DFT results

When the reaction H2(g) + Cl* → H* + HCl(g) (exchange with a surface group; the two bonds swap partners) at a surface Si atom at a step's edge on otherwise hydrogen-terminated 4H-SiC(0001̄) surface with steps one bilayer high (H* on an Si next to the site, 2.62 nm² cell) is calculated with ωB97M-V//r2SCAN+rVV10 (remark: not checked against measurements), the activation barrier (from the adsorbed state) is 2.68 eV, the transition-state energy (relative to the separated reactants) is 2.63 eV and the reverse barrier (from the adsorbed products) is 1.87 eV.